Calculated properties

With r2SCAN+U, we obtain for CoMnCr₄O₈ (F4̄3m) (temperature: 300) (remark: without scattering by spins) a lattice thermal conductivity along the most conductive direction at room temperature (BTE, r2SCAN+U) of 39.50 W/mK, a κl,avg (300 K, isotopically pure, BTE, r²SCAN+U) of 39.80 W/mK, a lattice thermal conductivity along the a axis at room temperature from the Boltzmann transport equation with r2SCAN+U of 39.50 W/mK, a b-axis κL at room temperature from the phonon BTE with r2SCAN+U of 39.50 W/mK and a lattice thermal conductivity along the c axis at room temperature (BTE, r2SCAN+U) of 39.50 W/mK.
With isotropic Eliashberg theory in r2SCAN, we obtain for LiBaC12 (P6/mmm) (spin-orbit: if heavy) a r2SCAN-based isotropic Migdal–Eliashberg critical temperature corrected for spin-orbit interaction where applicable of 0.5 K.
With r2SCAN, we obtain for MgZn₄Be₃Te₈ (P4̄) an average volume per atom of 27 Å3/atom.
Calculations on zinc-blende SnGe with r2SCAN yield an average volume per atom of 29 Å3/atom.